Relaxed structures from a DFT study of these cases:
- an O vacancy with added Se near the interface of amorphous SiO2 on amorphous InGaZnO4
- an O vacancy near the interface of amorphous SiO2 on amorphous InGaZnO4

They can include metastable forms and reference structures, such as a clean host or a free molecule. Learned potentials proposed many of the starting structures, and made any amorphous part.

A periodic cell (Ga20In20O149SeSi35Zn20, charge +4), relaxed in r2SCAN:
245
Lattice="11 0 0 0 11 0 0 0 26.3236" pbc="T T T"
O 6.89 4.573 0.114
Si 9.314 10.122 0.072
O 7.619 10.025 0.19
O 4.675 10.324 0.175
O 9.802 0.587 0.384
O 6.718 1.94 0.46
Zn 8.863 2.167 0.491
Zn 0.475 5.848 0.5
O 1.561 7.523 0.519
O 4.615 3.81 0.582
Ga 6.253 0.197 0.717
O 2.1 2.561 0.713
O 2.009 10.445 0.823
In 5.404 5.857 0.954
O 9.592 6.074 1.02
O 6.682 7.502 1.159
O 10.012 9.104 1.157
Ga 0.897 8.843 1.834
Zn 3.003 3.943 1.925
In 8.671 7.63 1.906
O 9.126 3.301 2.046
In 1.84 1.08 2.169
O 1.1 4.836 2.16
O 6.005 10.917 2.499
Zn 4.532 9.527 2.585
O 4.279 5.516 2.704
Ga 10.715 3.73 2.805
O 2.647 8.569 2.824
O 10.926 7.619 3.1
Zn 7.842 2.601 3.227
O 6.001 2.996 3.212
O 0.662 10.363 3.172
O 3.442 0.049 3.345
O 0.516 2.181 3.401
O 3.165 2.656 3.434
O 8.136 8.659 3.65
Zn 3.633 7.118 3.703
Ga 5.532 4.655 3.818
Zn 0.819 6.048 3.772
Zn 7.415 10.425 3.775
O 6.985 5.79 3.898
In 4.986 1.348 3.98
O 8.512 1.019 4.127
Ga 2.196 9.926 4.136
O 5.069 8.398 4.197
O 10.346 4.688 4.433
In 10.582 0.728 4.6
Zn 6.794 7.581 4.766
In 9.934 8.318 4.793
O 2.356 6.295 4.947
Ga 2.447 2.298 5.103
O 6.211 0.073 5.25
In 8.408 5.097 5.302
O 1.643 0.663 5.448
O 4.749 4.765 5.505
O 7.273 3.376 5.657
O 2.527 9.146 5.732
Zn 5.026 9.543 5.837
O 10.08 10.078 5.782
O 4.14 1.997 5.907
O 8.575 7.09 5.895
In 7.868 1.359 6.226
O 10.057 2.011 6.239
Zn 10.816 3.801 6.207
Ga 3.061 5.053 6.201
O 0.16 7.24 6.201
O 1.807 3.662 6.256
Ga 1.903 7.623 6.521
Ga 5.656 3.67 6.739
O 6.136 8.125 6.813
O 9.424 4.91 7.294
In 1.964 10.627 7.275
O 3.088 6.464 7.433
O 6.122 1.981 7.524
Ga 9.907 6.79 7.497
O 4.197 10.323 7.458
Ga 4.471 1.159 7.617
Zn 9.829 10.061 7.682
O 6.472 5.064 7.794
Zn 5.21 6.667 7.776
O 7.846 10.762 7.797
Ga 7.381 8.909 7.908
O 3.98 3.994 7.976
Zn 10.414 1.818 8.207
O 9.109 8.302 8.329
O 1.655 8.734 8.273
O 2.735 1.386 8.394
O 8.542 2.32 8.388
O 0.251 0.089 8.454
Ga 2.393 3.189 8.541
Ga 7.961 4.101 8.511
O 0.571 3.357 8.814
O 0.293 6.335 8.851
Ga 7.015 1.317 9.15
O 4.361 7.715 9.312
In 2.215 7.061 9.464
In 4.71 9.755 9.509
O 5.109 0.796 9.577
Ga 10.791 4.792 9.667
O 6.712 8.934 9.659
Zn 4.942 4.043 9.813
O 6.691 3.251 9.858
O 8.939 4.902 9.918
Zn 0.905 9.71 9.948
O 3.156 3.27 10.407
O 7.723 0.633 10.749
O 2.875 10.209 10.653
In 3.134 1.249 10.82
In 8.32 9.582 10.796
O 6.153 5.82 10.893
O 3.356 5.9 10.888
O 10.286 10.257 10.891
Ga 4.805 7.044 10.974
Ga 8.006 5.875 11.135
O 1.433 8.126 11.265
O 0.508 5.001 11.378
O 9.582 2.493 11.64
In 7.535 2.582 11.663
O 8.993 7.291 11.66
Ga 10.449 0.871 11.763
Zn 2.426 4.479 11.792
O 1.171 1.554 11.901
O 4.71 8.484 12.116
O 5.623 2.298 12.29
In 0.138 6.924 12.381
Zn 10.654 3.746 12.641
O 7.664 4.634 12.607
In 2.721 9.234 12.653
O 7.493 9.403 12.739
O 3.53 0.865 12.951
Se 6.107 5.334 13.17
O 9.802 0.065 13.446
Si 5.006 1.38 13.448
Zn 8.506 7.952 13.496
Ga 5.77 9.142 13.544
O 5.939 0.058 13.701
Zn 7.865 0.174 13.666
O 2.035 4.076 13.708
O 10.149 5.42 13.685
O 10.361 8.41 13.71
O 1.765 6.727 13.804
O 1.28 10.297 13.81
In 1.751 1.631 13.958
O 10.775 2.554 14.203
Si 10.745 9.905 14.173
O 8.04 2.074 14.507
O 4.09 9.204 14.509
Si 1.993 5.405 14.641
O 6.9 7.86 14.703
O 4.836 2.232 14.8
O 6.61 5.207 15.071
Si 9.52 2.439 15.181
Si 9.886 5.321 15.249
In 6.461 3.126 15.51
O 3.235 5.497 15.683
Si 7.239 6.65 15.719
O 10.34 9.977 15.745
O 9.188 3.947 15.762
O 8.875 6.49 15.758
O 2.074 1.818 15.923
O 0.478 5.322 15.924
Si 4.113 9.594 16.102
O 5.398 10.558 16.333
O 9.815 1.463 16.413
O 2.797 10.355 16.617
O 7.92 10.727 16.573
Si 9.533 10.908 16.778
O 4.429 8.273 16.958
Si 2.444 0.868 17.145
O 4.689 3.748 17.077
Si 3.611 4.994 17.187
O 6.644 6.807 17.179
Si 6.529 0.12 17.297
O 6.324 1.806 17.33
Si 0.721 5.253 17.655
O 2.176 4.561 17.806
Si 5.301 7.348 17.942
O 3.76 1.411 17.978
Si 4.945 2.454 18.071
O 4.346 6.051 18.142
O 0.69 6.803 18.095
O 1.269 0.825 18.236
O 9.957 10.603 18.284
O 10.572 4.396 18.366
O 6.417 10.648 18.816
Si 10.941 0.611 19.114
O 10.078 1.969 19.287
O 5.855 8.101 19.254
O 5.346 2.968 19.517
O 2.598 8.047 19.456
Si 1.158 7.314 19.581
Si 10.337 3.487 19.735
Si 5.848 9.602 19.934
O 4.289 9.882 20.245
O 0.148 8.348 20.303
O 1.321 5.97 20.447
O 3.154 4.008 20.481
O 0.318 10.978 20.526
O 0.684 3.479 20.607
O 9.107 4.06 20.621
Si 4.714 3.784 20.78
Si 3.303 8.715 20.771
O 5.375 5.256 20.897
Si 1.766 4.558 21.085
Si 0.59 9.589 21.291
O 6.658 9.779 21.293
O 4.048 7.534 21.584
O 2.153 9.392 21.66
O 4.921 2.932 22.114
Si 5.026 6.343 22.059
Si 8.8 3.947 22.222
O 7.522 3 22.474
O 6.432 6.985 22.451
O 1.863 4.762 22.673
O 10.828 9.641 22.683
O 8.854 8.004 22.837
Si 6.761 10.36 22.828
O 10.157 3.438 22.936
O 8.492 5.391 22.914
O 6.09 0.82 22.984
Si 6.128 2.418 23.063
O 8.357 10.582 23.054
Si 7.825 6.839 23.214
O 4.337 5.528 23.295
Si 9.42 9.42 23.395
Si 2.885 5.064 23.886
O 6.099 9.363 23.887
Si 10.539 3.464 24.517
O 5.83 2.953 24.563
O 2.366 6.353 24.735
O 0.694 2.368 24.793
O 2.938 3.694 24.762
O 7.57 6.859 24.828
O 9.663 9.409 24.983
O 10.873 4.946 25.142
O 2.823 9.109 25.083
O 2.947 0.933 25.158
O 9.08 3.204 25.235
Si 2.196 2.385 25.415
In 8.703 5.271 25.7
Si 2.761 7.595 25.707
In 6.231 8.435 25.653
Si 3.1 10.488 25.922
Si 5.946 3.261 26.145
O 4.317 7.313 26.191

A periodic cell (Ga20In20O149SeSi35Zn20, charge +4), relaxed in r2SCAN:
245
Lattice="11 0 0 0 11 0 0 0 26.3236" pbc="T T T"
O 6.897 4.585 0.083
Si 9.329 10.141 0.069
O 4.703 10.344 0.129
O 7.636 10.037 0.192
O 9.817 0.605 0.386
O 6.734 1.949 0.468
Zn 8.873 2.184 0.477
Zn 0.482 5.852 0.482
O 1.573 7.533 0.524
O 4.631 3.811 0.57
Ga 6.266 0.206 0.717
O 2.116 2.561 0.706
O 2.043 10.454 0.825
In 5.415 5.863 0.938
O 9.598 6.085 0.996
O 6.683 7.516 1.139
O 10.029 9.119 1.149
Ga 0.913 8.846 1.831
Zn 3.017 3.937 1.919
In 8.675 7.644 1.873
O 9.129 3.304 2.045
O 1.103 4.823 2.137
In 1.868 1.08 2.171
O 6.014 10.899 2.499
Zn 4.564 9.516 2.628
O 4.293 5.504 2.694
Ga 10.729 3.707 2.791
O 2.69 8.572 2.818
O 10.943 7.624 3.081
Zn 7.853 2.584 3.224
O 6.006 2.968 3.199
O 0.688 10.344 3.182
O 3.461 0.053 3.366
O 0.52 2.155 3.386
O 3.172 2.663 3.456
O 8.146 8.643 3.63
Zn 0.807 6.039 3.735
Zn 3.666 7.113 3.686
Ga 5.536 4.625 3.808
Zn 7.436 10.408 3.77
O 6.98 5.762 3.895
In 5.017 1.328 4.005
O 8.526 1.004 4.118
Ga 2.224 9.91 4.142
O 5.098 8.375 4.24
O 10.372 4.659 4.424
In 10.591 0.706 4.596
Zn 6.829 7.558 4.781
In 9.942 8.314 4.772
O 2.35 6.297 4.897
Ga 2.482 2.258 5.122
O 6.244 0.041 5.262
In 8.409 5.051 5.28
O 1.643 0.645 5.468
O 4.745 4.711 5.499
O 7.276 3.328 5.642
O 2.563 9.129 5.736
O 8.594 7.049 5.846
O 10.027 10.072 5.784
O 4.16 1.946 5.931
Zn 5.068 9.52 5.891
Ga 3.051 5.063 6.102
In 7.883 1.322 6.231
O 10.073 1.982 6.24
Zn 10.834 3.77 6.194
O 0.171 7.243 6.174
O 1.853 3.636 6.3
Ga 1.911 7.615 6.53
Ga 5.666 3.644 6.765
O 6.174 8.126 6.88
O 9.45 4.873 7.248
In 1.994 10.601 7.288
O 3.102 6.399 7.403
Ga 9.901 6.759 7.448
O 6.172 1.948 7.545
O 4.217 10.321 7.501
Ga 4.501 1.159 7.672
O 6.547 5.066 7.715
Zn 9.831 9.996 7.693
Zn 5.247 6.62 7.775
O 7.855 10.757 7.878
Ga 7.371 8.911 8.029
O 4.094 3.863 8.051
Zn 10.44 1.768 8.202
O 1.664 8.703 8.247
O 9.097 8.242 8.312
O 2.725 1.362 8.414
O 8.587 2.292 8.415
O 0.256 0.032 8.463
Ga 2.407 3.186 8.457
Ga 7.987 4.075 8.473
O 0.588 3.315 8.788
O 0.329 6.294 8.779
Ga 7.09 1.259 9.176
O 4.365 7.724 9.257
In 2.221 7.04 9.429
O 5.119 0.836 9.617
Ga 10.837 4.765 9.62
In 4.655 9.782 9.575
O 8.991 4.914 9.844
O 6.694 9.007 9.783
O 6.767 3.275 9.852
Zn 4.926 3.6 9.931
Zn 0.849 9.713 9.965
O 3.059 3.26 10.418
O 2.803 10.179 10.693
In 2.916 1.224 10.815
O 7.698 0.659 10.87
Ga 4.819 7.065 10.914
O 10.204 10.252 10.912
O 3.32 6.018 10.96
Ga 8.104 5.958 10.998
O 6.317 6.127 11.011
In 8.248 9.59 11.031
O 1.31 8.092 11.185
O 0.504 5.013 11.344
O 9.003 7.426 11.575
O 9.572 2.529 11.677
In 7.542 2.675 11.712
Ga 10.325 0.853 11.808
Zn 2.467 4.528 11.801
O 1.083 1.418 11.914
O 4.612 8.584 12.009
O 5.567 2.777 12.238
In 0.049 6.926 12.32
Zn 10.753 3.74 12.642
O 7.814 4.779 12.571
In 2.565 8.891 12.716
O 3.541 1.245 12.93
O 7.357 9.297 13.167
Se 6.553 5.804 13.326
Ga 5.532 9.58 13.273
O 5.948 0.383 13.359
Si 5.023 1.77 13.373
Zn 8.351 7.674 13.523
O 9.703 10.965 13.485
O 2.016 4.324 13.686
O 10.237 5.472 13.677
O 1.852 6.983 13.795
O 10.204 8.302 13.754
O 1.193 10.147 13.808
Zn 7.807 0.195 14.02
In 1.716 1.385 13.973
O 10.864 2.427 14.094
Si 10.639 9.791 14.195
O 4.09 9.299 14.444
O 8.138 2.114 14.589
Si 2.079 5.62 14.628
O 5.087 2.412 14.822
O 6.791 5.224 15.03
Si 9.669 2.401 15.154
Si 10.072 5.346 15.251
O 9.565 3.909 15.726
O 3.324 5.619 15.666
In 6.655 3.173 15.81
O 10.308 9.871 15.787
O 2.115 1.78 15.902
O 0.641 5.512 15.899
O 9.002 6.377 15.915
Si 4.138 9.626 16.063
O 5.446 10.58 16.208
O 9.977 1.394 16.357
Si 7.535 5.827 16.452
O 7.924 10.831 16.454
O 2.806 10.343 16.581
Si 9.548 10.892 16.77
O 4.445 8.33 16.947
O 6.755 7.13 16.957
Si 2.428 0.838 17.149
O 4.544 3.665 17.102
Si 3.674 5.035 17.155
Si 6.528 0.11 17.265
O 7.389 4.477 17.267
O 6.25 1.737 17.437
Si 0.779 5.396 17.658
O 2.234 4.741 17.833
Si 5.41 7.405 17.85
O 3.71 1.341 18.042
O 4.565 6.043 18.027
Si 4.867 2.426 18.118
O 0.681 6.935 18.108
O 1.214 0.742 18.191
O 10.631 4.506 18.331
O 9.858 10.645 18.311
O 6.503 10.509 18.73
Si 10.89 0.653 19.1
O 10.095 2.057 19.199
O 5.907 8.046 19.244
O 2.629 8.068 19.472
O 5.281 2.958 19.553
Si 1.165 7.392 19.604
Si 10.346 3.571 19.679
Si 5.918 9.549 19.911
O 4.367 9.881 20.206
O 0.174 8.447 20.312
O 0.257 0.071 20.539
O 3.138 4.081 20.494
O 1.284 6.036 20.46
O 0.678 3.537 20.576
O 9.12 4.12 20.588
Si 4.693 3.826 20.793
Si 3.338 8.769 20.765
O 5.364 5.295 20.898
Si 1.744 4.618 21.085
Si 0.615 9.69 21.292
O 6.726 9.77 21.263
O 4.052 7.594 21.619
O 2.196 9.527 21.605
O 4.902 2.985 22.138
Si 5.027 6.382 22.062
Si 8.808 3.989 22.188
O 7.516 3.059 22.439
O 6.441 7.013 22.449
O 1.844 4.802 22.677
O 10.877 9.685 22.7
O 8.877 8.044 22.82
Si 6.803 10.388 22.791
O 6.12 0.847 22.892
O 10.154 3.456 22.912
O 8.517 5.432 22.895
Si 6.136 2.444 23.033
O 8.397 10.623 23.029
Si 7.846 6.878 23.198
O 4.329 5.566 23.296
Si 9.452 9.457 23.385
Si 2.881 5.085 23.883
O 6.143 9.408 23.867
Si 10.54 3.478 24.493
O 5.856 2.925 24.556
O 2.36 6.364 24.747
O 0.698 2.386 24.78
O 2.94 3.709 24.751
O 7.591 6.895 24.813
O 9.675 9.437 24.976
O 2.946 0.944 25.142
O 10.874 4.96 25.12
O 2.829 9.12 25.079
O 9.085 3.214 25.216
Si 2.2 2.397 25.404
In 6.236 8.463 25.633
In 8.71 5.288 25.67
Si 2.769 7.608 25.708
Si 3.118 10.503 25.91
Si 5.962 3.262 26.132
O 4.328 7.325 26.18

A periodic cell (Ga20In20O149SeSi35Zn20, charge +4), relaxed in r2SCAN:
245
Lattice="11 0 0 0 11 0 0 0 26.3236" pbc="T T T"
Si 9.27 10.151 0.091
O 6.865 4.58 0.158
O 7.573 10.033 0.199
O 4.556 10.362 0.318
O 9.73 0.618 0.422
O 6.649 1.942 0.392
O 4.562 3.847 0.549
Zn 0.47 5.847 0.523
O 1.549 7.526 0.546
Zn 8.79 2.204 0.553
Ga 6.199 0.212 0.703
O 2.05 2.582 0.744
In 5.371 5.876 0.933
O 1.89 10.472 0.854
O 9.596 6.07 1.078
O 6.721 7.474 1.138
O 9.976 9.128 1.174
Ga 0.858 8.884 1.84
Zn 2.977 3.966 1.934
In 8.684 7.63 1.964
O 9.075 3.317 2.116
In 1.755 1.121 2.22
O 1.062 4.848 2.207
Zn 4.46 9.601 2.512
O 5.99 10.963 2.499
O 4.265 5.56 2.687
O 2.597 8.607 2.821
Ga 10.657 3.768 2.872
O 5.949 3.041 3.111
O 10.877 7.652 3.131
O 0.625 10.404 3.242
O 3.392 0.093 3.368
Zn 7.823 2.709 3.4
O 0.467 2.227 3.496
O 3.13 2.69 3.455
Zn 3.614 7.16 3.67
O 8.12 8.665 3.712
Zn 7.396 10.443 3.738
Ga 5.536 4.693 3.779
Zn 0.778 6.074 3.798
In 4.97 1.392 3.931
O 6.971 5.854 3.966
O 8.535 0.991 4.135
O 5.019 8.47 4.166
Ga 2.175 9.931 4.15
O 10.303 4.722 4.515
In 10.572 0.764 4.716
Zn 6.714 7.638 4.752
O 2.341 6.361 4.925
In 9.916 8.332 4.852
Ga 2.489 2.338 5.146
O 6.177 0.094 5.232
O 7.301 3.343 5.403
O 4.708 4.785 5.444
O 1.623 0.759 5.542
In 8.33 5.165 5.451
O 2.556 9.2 5.761
Zn 4.958 9.576 5.829
O 4.205 2.052 5.92
O 10.216 10.057 5.87
In 7.773 1.357 6.146
O 8.592 7.153 6.065
Zn 10.803 3.783 6.243
Ga 3.058 5.145 6.172
O 0.148 7.25 6.241
O 1.839 3.692 6.327
O 9.899 2.036 6.417
Ga 5.616 3.672 6.64
Ga 1.875 7.687 6.551
O 6.183 8.21 6.801
In 2.02 10.703 7.328
O 9.445 4.875 7.363
O 6.26 2.14 7.504
O 6.694 5.043 7.458
O 2.896 6.431 7.467
O 4.241 10.421 7.464
Ga 9.938 6.797 7.574
Ga 4.636 1.246 7.673
O 8.034 10.816 7.676
Ga 7.473 8.97 7.831
Zn 10.028 10.011 7.766
O 4.068 4.02 7.974
Zn 5.72 6.705 8.018
O 1.636 8.788 8.275
O 2.852 1.441 8.409
Zn 10.296 1.833 8.351
Ga 2.402 3.24 8.4
Ga 7.966 4.09 8.518
O 9.123 8.341 8.476
O 0.308 0.188 8.558
O 0.572 3.35 8.767
O 0.287 6.387 8.939
O 8.409 2.27 8.995
Ga 7.218 0.58 9.261
O 4.347 7.794 9.255
In 2.326 7.051 9.431
O 5.355 0.83 9.531
O 6.811 9.577 9.523
In 4.599 9.822 9.522
Ga 10.872 4.779 9.678
O 6.678 6.961 9.802
Zn 4.771 4.134 9.88
O 9.058 4.791 9.988
Zn 0.97 9.664 10.004
O 6.69 4.203 10.077
O 3.013 3.296 10.35
O 2.823 10.246 10.604
In 2.784 1.285 10.732
O 3.739 5.776 10.787
Ga 7.771 5.864 10.751
In 8.427 9.102 10.81
O 10.277 10.045 10.848
Ga 5.1 7.057 10.866
O 7.975 0.468 11.063
In 7.644 2.639 11.154
O 1.481 7.936 11.245
O 0.63 4.95 11.382
O 8.947 7.128 11.584
Ga 10.254 0.724 11.673
O 9.583 2.473 11.731
Zn 2.588 4.553 11.817
O 1.012 1.331 11.868
O 4.609 8.523 11.957
O 5.821 2.706 12.13
O 6.383 6.078 12.138
In 0.042 6.805 12.296
Zn 10.838 3.631 12.618
O 3.552 1.374 12.752
In 2.627 8.704 12.865
O 7.386 9.188 12.867
Zn 7.862 0.247 13.231
O 5.897 0.294 13.219
Si 5.082 1.738 13.191
Ga 5.595 9.475 13.196
O 9.8 10.926 13.395
Zn 8.384 7.64 13.479
O 10.233 8.258 13.621
O 2.126 4.297 13.683
O 10.146 5.337 13.677
Se 6.045 5.377 13.707
O 1.812 6.909 13.849
O 1.247 10.056 13.811
In 1.76 1.287 13.902
O 10.978 2.421 14.138
Si 10.662 9.731 14.133
O 4.186 9.23 14.436
O 8.234 1.911 14.469
O 5.071 2.413 14.638
O 7.041 6.718 14.598
Si 2.1 5.552 14.677
Si 9.718 2.26 15.108
Si 10.066 5.188 15.267
In 6.767 2.981 15.513
O 9.467 3.763 15.721
O 3.328 5.663 15.717
O 10.245 9.751 15.701
O 2.249 1.681 15.807
O 0.656 5.346 15.893
O 9.158 6.301 16.016
Si 4.25 9.597 16.055
Si 7.532 6.215 16.157
O 5.518 10.6 16.191
O 10.047 1.267 16.314
O 6.893 4.786 16.353
O 2.894 10.267 16.578
O 7.979 10.744 16.708
Si 9.598 10.777 16.769
O 4.585 8.304 16.931
Si 2.551 0.791 17.093
O 4.498 3.666 17.055
Si 3.729 5.076 17.192
O 6.968 7.258 17.215
Si 6.547 0.136 17.311
O 6.339 1.808 17.336
Si 0.789 5.339 17.672
O 2.287 4.817 17.892
Si 5.508 7.438 17.933
O 3.85 1.293 17.96
Si 4.93 2.458 18.035
O 4.685 6.049 18.044
O 0.588 6.875 18.108
O 1.36 0.793 18.16
O 10.689 4.375 18.327
O 10.102 10.505 18.259
O 6.303 10.651 18.808
Si 0.046 0.574 19.054
O 10.177 1.935 19.192
O 5.86 8.13 19.341
O 5.309 2.999 19.483
O 2.537 8.018 19.485
Si 1.069 7.34 19.608
Si 10.414 3.448 19.684
Si 5.787 9.641 19.979
O 0.083 8.383 20.345
O 4.22 9.865 20.284
O 3.171 4.144 20.49
O 1.192 5.973 20.452
O 0.433 10.996 20.49
O 0.732 3.449 20.604
O 9.156 3.982 20.558
Si 4.72 3.823 20.757
Si 3.258 8.675 20.798
O 5.443 5.262 20.931
Si 1.747 4.595 21.088
Si 0.578 9.619 21.312
O 6.591 9.875 21.333
O 4.016 7.492 21.591
O 2.115 9.323 21.723
O 4.899 2.937 22.077
Si 5.028 6.338 22.081
Si 8.802 3.956 22.155
O 7.504 3.039 22.437
O 6.399 7.041 22.509
O 1.836 4.802 22.678
O 8.502 5.446 22.733
O 10.775 9.758 22.677
O 8.835 8.062 22.835
Si 6.707 10.42 22.879
O 10.122 3.46 22.95
O 6.057 0.882 23.066
Si 6.108 2.481 23.05
O 8.304 10.628 23.102
Si 7.845 6.848 23.169
O 4.325 5.516 23.309
Si 9.387 9.479 23.406
Si 2.864 5.073 23.893
O 6.038 9.428 23.945
O 5.811 3.078 24.528
Si 10.49 3.478 24.534
O 0.639 2.378 24.823
O 2.882 3.698 24.767
O 2.365 6.363 24.759
O 7.619 6.822 24.794
O 9.635 9.447 24.998
O 2.771 9.135 25.127
O 2.887 0.946 25.2
O 10.838 4.959 25.164
O 9.04 3.219 25.268
Si 2.14 2.402 25.441
In 6.298 8.394 25.631
Si 2.745 7.612 25.727
In 8.687 5.275 25.77
Si 3.015 10.51 25.977
Si 5.902 3.294 26.126
O 4.316 7.358 26.195

A periodic cell (Ga20In20O149SeSi35Zn20, charge +3, net moment 1 μB), relaxed in r2SCAN:
245
Lattice="11 0 0 0 11 0 0 0 26.3236" pbc="T T T"
O 6.914 4.537 0.071
Si 9.321 10.093 0.061
O 4.664 10.295 0.147
O 7.631 10.01 0.201
O 9.839 0.552 0.354
O 6.708 1.905 0.423
Zn 8.852 2.106 0.387
Zn 0.509 5.809 0.401
O 4.628 3.799 0.526
O 1.58 7.497 0.538
O 2.071 2.516 0.622
Ga 6.234 0.163 0.683
O 2.014 10.398 0.786
In 5.447 5.819 0.934
O 9.63 6.033 0.959
O 6.724 7.46 1.125
O 10.027 9.082 1.145
Zn 2.991 3.905 1.803
Ga 0.887 8.831 1.819
O 9.097 3.26 1.926
In 8.716 7.583 1.855
In 1.799 1.056 2.089
O 1.072 4.785 2.076
O 5.967 10.873 2.467
O 4.254 5.48 2.642
Zn 4.484 9.502 2.581
Ga 10.653 3.707 2.721
O 2.611 8.556 2.857
Zn 7.783 2.61 3.089
O 5.942 2.97 3.126
O 10.88 7.625 3.113
O 0.622 10.377 3.098
O 3.418 0.003 3.339
O 3.13 2.575 3.252
O 0.487 2.183 3.354
Zn 0.72 5.984 3.639
Zn 3.61 7.061 3.602
O 8.101 8.653 3.554
Zn 7.422 10.435 3.717
Ga 5.468 4.601 3.796
O 6.954 5.698 3.79
In 4.955 1.321 3.908
O 8.453 1.059 4.035
Ga 2.123 9.965 4.134
O 5.041 8.336 4.212
O 10.206 4.694 4.309
In 10.495 0.733 4.531
Zn 6.774 7.505 4.558
O 2.298 6.2 4.814
In 9.828 8.313 4.794
Ga 2.325 2.311 4.901
O 6.218 0.074 5.216
O 1.568 0.663 5.338
In 8.288 5.046 5.319
O 4.69 4.804 5.467
O 7.117 3.333 5.608
O 4.05 2.042 5.742
O 2.111 9.143 5.739
O 9.869 10.118 5.728
O 8.395 7.082 5.821
Zn 5.17 9.483 5.832
O 1.638 3.697 5.906
Zn 10.722 3.807 6.089
Ga 1.819 7.433 6.136
In 7.795 1.38 6.193
O 9.964 2.017 6.176
Ga 2.981 4.931 6.219
O 0.028 7.267 6.223
Ga 5.527 3.639 6.731
O 5.915 8.099 7.092
O 9.395 4.889 7.222
O 4.045 10.312 7.189
In 1.708 10.681 7.211
O 2.9 6.521 7.349
Ga 4.323 1.113 7.376
O 5.944 1.932 7.533
Ga 9.785 6.738 7.491
O 6.421 4.983 7.741
Zn 9.628 10.089 7.657
O 3.738 4.037 7.761
O 7.62 10.652 7.841
Zn 5.128 6.478 7.869
Ga 7.261 8.797 8.082
Zn 10.325 1.889 8.182
O 2.697 1.336 8.281
O 8.39 2.245 8.293
O 9.039 8.273 8.286
O 0.045 0.116 8.378
Ga 7.743 3.987 8.639
O 1.997 9.094 8.639
Ga 2.484 3.096 8.723
O 0.625 3.337 8.847
O 0.187 6.322 8.829
Ga 6.85 1.088 9.083
In 4.072 9.619 9.227
In 2.068 7.101 9.281
O 4.25 7.461 9.499
O 5.016 0.472 9.565
Ga 10.692 4.746 9.622
O 6.621 3.09 9.924
O 8.858 4.844 9.882
O 6.788 8.642 9.908
Zn 1.059 9.731 10.255
O 3.29 3.2 10.483
O 7.695 0.429 10.621
O 6.221 5.765 10.796
Ga 5.61 7.486 10.79
Zn 5.158 3.963 10.966
In 8.446 9.478 10.972
O 2.923 10.162 11.006
O 10.406 10.225 10.988
In 3.608 1.128 11.127
O 1.526 7.874 11.181
O 0.371 4.874 11.36
Ga 7.993 5.616 11.375
O 9.779 2.314 11.459
In 7.713 2.289 11.557
Zn 1.749 3.539 11.678
O 8.943 7.15 11.749
Ga 10.702 0.814 11.911
O 1.42 1.575 11.969
O 5.617 2.238 12.128
O 4.962 8.525 12.159
In 0.281 6.772 12.456
O 8.034 4.179 12.593
Zn 10.131 3.826 12.688
In 2.877 8.79 12.832
O 4.282 5.088 12.852
O 7.726 9.458 12.945
O 3.687 1.097 13.294
O 10.066 0.025 13.534
O 2.152 3.948 13.547
O 2.231 6.686 13.489
Si 5.225 1.541 13.585
Se 5.582 6.134 13.63
Zn 8.665 7.844 13.61
Ga 5.927 9.258 13.626
O 6.104 0.171 13.707
O 10.532 8.332 13.701
O 10.182 5.526 13.775
O 1.501 10.089 13.807
Si 2.964 5.291 13.93
Zn 8.071 0.114 14.031
In 1.89 1.83 14.142
O 10.886 2.635 14.131
Si 10.968 9.808 14.214
O 8.294 2.03 14.358
In 7.052 3.837 14.554
O 4.258 9.169 14.567
O 5.457 2.611 14.726
O 7.033 7.799 14.711
Si 9.671 2.449 15.156
Si 9.98 5.42 15.373
O 3.469 5.352 15.465
O 9.208 3.973 15.642
O 6.692 5.357 15.845
O 10.489 9.904 15.776
O 9.004 6.617 15.88
Si 7.379 6.799 15.989
O 2.174 1.95 16.104
O 0.388 5.453 16.109
Si 4.21 9.648 16.146
O 10.014 1.444 16.348
O 5.539 10.562 16.288
O 2.885 10.463 16.535
O 8.052 10.759 16.482
Si 9.671 10.9 16.753
Si 3.749 4.983 17.035
O 4.589 3.623 17.081
O 4.39 8.414 17.146
Si 2.579 0.911 17.25
Si 6.65 0.115 17.308
O 6.865 7.474 17.334
O 6.452 1.714 17.488
Si 0.793 5.418 17.68
O 2.299 4.851 17.755
O 4.634 6.034 17.899
Si 5.087 2.442 18.042
Si 5.372 7.456 17.998
O 3.914 1.33 18.082
O 0.704 6.945 18.219
O 1.393 0.767 18.329
O 10.033 10.643 18.282
O 10.712 4.49 18.446
O 6.571 10.397 18.747
Si 0.009 0.646 19.132
O 10.175 2.025 19.234
O 5.431 3.047 19.5
O 5.721 8.008 19.482
O 2.67 8.105 19.585
Si 10.409 3.537 19.726
Si 1.221 7.382 19.685
Si 5.912 9.562 19.973
O 3.159 4 20.439
O 0.222 8.409 20.436
O 4.388 9.968 20.355
O 1.376 6.02 20.531
O 0.281 0.048 20.588
O 9.127 4.075 20.576
O 0.699 3.503 20.681
Si 4.73 3.831 20.717
O 5.3 5.341 20.902
Si 3.369 8.82 20.872
Si 1.809 4.576 21.087
O 6.768 9.771 21.31
Si 0.645 9.687 21.363
O 2.217 9.565 21.718
O 4.036 7.638 21.773
O 4.929 2.994 22.08
Si 5.021 6.401 22.093
Si 8.813 3.96 22.161
O 7.528 3.033 22.434
O 6.459 7.004 22.455
O 1.937 4.755 22.682
O 8.888 8.03 22.805
O 10.879 9.711 22.763
Si 6.798 10.384 22.824
O 6.109 0.84 22.915
O 10.157 3.42 22.876
O 8.536 5.404 22.884
Si 6.131 2.439 22.994
O 8.386 10.613 23.117
Si 7.869 6.853 23.176
O 4.394 5.561 23.363
Si 9.448 9.435 23.401
Si 2.949 5.025 23.895
O 6.113 9.417 23.907
Si 10.549 3.427 24.442
O 5.849 2.93 24.519
O 0.705 2.327 24.695
O 2.988 3.619 24.718
O 2.392 6.254 24.826
O 7.623 6.859 24.799
O 9.652 9.342 24.995
O 2.935 0.867 25.095
O 10.883 4.904 25.079
O 2.828 9.044 25.061
O 9.092 3.166 25.166
Si 2.199 2.327 25.329
In 8.723 5.233 25.637
In 6.27 8.402 25.619
Si 2.787 7.548 25.726
Si 3.099 10.437 25.877
Si 5.955 3.236 26.092
O 4.345 7.304 26.218
